At the r²SCAN+rVV10 level, Cs2MnSnTe4 (Fddd) shows a modulus of rigidity of 6 GPa and a modulus of elasticity in tension of 16 GPa. At the r²SCAN+rVV10 level, Ba4BiSbO (I4mm) shows a modulus of rigidity of 21 GPa and a modulus of elasticity in tension of 52 GPa. According to r2SCAN, alpha-B₂O₃ (P3₁21) has a modulus of rigidity of 50 GPa and a modulus of elasticity in tension of 113 GPa. Experimentally, B2O3 (amorphous) has a Young's modulus of 17 GPa. Experimentally, B2O3 (amorphous, glass) has a shear modulus of 6.55 GPa (298 K). At the r2SCAN level, monoclinic Cr₂V₂C₃ (C2/m) shows a modulus of rigidity of 137 GPa and a modulus of elasticity in tension of 334 GPa. According to r²SCAN+rVV10, monoclinic BiIn₂Se (P2₁/c) has a modulus of rigidity of 7 GPa and a modulus of elasticity in tension of 20 GPa. At the r2SCAN level, wurtzite-stannite MgCu₂SiS₄ shows a modulus of rigidity of 31 GPa and a modulus of elasticity in tension of 83 GPa. At the r2SCAN level, tetragonal Zr₄HfC₅ (I4/m) shows a modulus of rigidity of 175 GPa and a modulus of elasticity in tension of 420 GPa. At the r²SCAN+rVV10 level, orthorhombic Rb₂As₃ (Fmmm) shows a modulus of rigidity of 8 GPa and a modulus of elasticity in tension of 20 GPa.